Simulation summary

* rhombohedral ordered Mg0.5Zn0.5S in R3m: SevenNet-0 (machine-learned potential) volume 21.6 Å³ per atom
* triclinic C16H10ZnN4O2 in P-1, at 3 GPa: HSE06+D3(BJ) volume 8.6 Å³ per atom
* monoclinic BaCaMn4Bi4 in Pm: PBEsol (remark: not the ground state) volume 25.2 Å³ per atom
* orthorhombic Pt3Cu2Al in Cmmm: EAM (force field) (remark: doubtful: it relaxed to a cell whose proportions differ from the given one's by over 8%) volume 13.6 Å³ per atom